Simulation summary

monoclinic hafnium oxide, Ba_Hf–C_O, charge +1, spin 1/2, on the O site with 3 Hf at a mean 2.08 Å, about C1 symmetry, nucleus: Hf with 7 O at 2.03 to 2.24 Å and 1 C at 2.46 Å, 2.46 Å from the atom with the most spin by HSE06 (remark: this charge is never the stable one; the isotropic part lacks core polarization) => A_iso(¹⁷⁷Hf) -14.3 MHz, ¹⁷⁷Hf anisotropic hyperfine parameter b (A∥ = a + 2b) 2.17 MHz